r²SCAN+rVV10 run on (01-15) rhombohedral Li3Ir2In3 surface (R3m, rhombohedral) finished: specific surface energy = 1.26 J m-2
DFT (r2SCAN) run on (105) tetragonal La2BiO2 surface (I4/mmm, tetragonal) (remark: perhaps lowered by a distortion) finished: specific surface energy = 0.81 J m-2
DFT (r2SCAN) run on (211) cubic Sc3MgO surface (Pm-3m, cubic) finished: specific surface energy = 1.44 J m-2
r²SCAN+rVV10 run on (111) C15 SrPt2 surface finished: specific surface energy = 1.42 J m-2
r²SCAN+rVV10 run on (013) orthorhombic RbHf2Se6 surface (Immm, orthorhombic) finished: specific surface energy = 0.38 J m-2
r²SCAN+U run on (10-1) monoclinic Fe2O(SO4)2 surface (C2/m, monoclinic) finished: specific surface energy = 0.45 J m-2
DFT (r2SCAN) run on (001) orthorhombic MgGeO3 surface (Pbca, orthorhombic) finished: specific surface energy = 1.10 J m-2
r²SCAN+rVV10 run on (103) tetragonal RbLiZnS2 surface (I-4m2, tetragonal) finished: specific surface energy = 0.51 J m-2
DFT (r2SCAN) run on (210) beta-K2SO4-type Ba2SiO4 surface finished: specific surface energy = 0.81 J m-2
DFT (r2SCAN) run on (100) orthorhombic Rh3Te2 surface (Cmcm, orthorhombic) finished: specific surface energy = 0.79 J m-2
r²SCAN+rVV10 run on Cu8Si (I4/mmm), (411) surface finished: specific surface energy = 1.91 J m-2
DFT (r2SCAN) run on (101) tetragonal Ba2Ta5O9 surface (P4/mmm, tetragonal) finished: specific surface energy = 1.58 J m-2
DFT (r2SCAN) run on (01-12) rhombohedral In3Te2 surface (R-3m, rhombohedral) finished: specific surface energy = 0.29 J m-2
DFT (r2SCAN) run on CuCdAlTe3 (Cm), (11-2) surface finished: specific surface energy = 0.38 J m-2
DFT (r2SCAN) run on V2Mn3Ga (P-3m1), (10-13) surface finished: specific surface energy = 2.05 J m-2
DFT (r2SCAN) run on Pd2Cu5Ga (P4/mmm), (111) surface finished: specific surface energy = 1.60 J m-2
DFT (r2SCAN) run on AgCuAl2Se4 (I-4), (102) surface finished: specific surface energy = 0.49 J m-2
DFT (r2SCAN) run on (100) monoclinic La2S3 surface (P21/m, monoclinic) finished: specific surface energy = 0.70 J m-2
DFT (r2SCAN) run on (211) cubic Mg6SiO8 surface (Fm-3m, cubic) finished: specific surface energy = 2.26 J m-2
r²SCAN+rVV10 run on (01-12) rhombohedral InSnBr3 surface (R3c, rhombohedral) finished: specific surface energy = 0.13 J m-2
DFT (r2SCAN) run on Hg3ZnTe4 (I-42m), (101) surface finished: specific surface energy = 0.24 J m-2
DFT (r2SCAN) run on Sr2LaAgF8 (I4/mmm), (111) surface finished: specific surface energy = 0.55 J m-2
r²SCAN+rVV10 run on (114) tetragonal NdGaSb2 surface (I-42d, tetragonal) finished: specific surface energy = 0.86 J m-2
DFT (r2SCAN) run on (101) tetragonal PbGe3 surface (P-4m2, tetragonal) finished: specific surface energy = 0.57 J m-2
DFT (r2SCAN) run on Zr6Co2N (P21/c), (10-3) surface, no spin finished: specific surface energy = 1.91 J m-2
DFT (r2SCAN) run on SrRh6Si4 (P-6m2), (21-31) surface finished: specific surface energy = 1.91 J m-2
DFT (r2SCAN) run on (001) tetragonal ScHfSn surface (P4/nmm, tetragonal) finished: specific surface energy = 0.79 J m-2
DFT (r2SCAN) run on (001) monoclinic Mg4SiS6 surface (Cc, monoclinic) finished: specific surface energy = 0.58 J m-2
DFT (r2SCAN) run on Ta6Mo5Ir (Immm), (100) surface finished: specific surface energy = 2.98 J m-2
DFT (r2SCAN) run on (11-21) hexagonal Ta2Cr3Si surface (P63/mmc, hexagonal), spin-unpolarized finished: specific surface energy = 3.41 J m-2
r²SCAN+rVV10 run on Bi2S3 (R-3m), (0001) surface finished: specific surface energy = 0.14 J m-2
r²SCAN+rVV10 run on (01-12) 1T-WS2 surface (remark: perhaps lowered by a distortion) finished: specific surface energy = 0.26 J m-2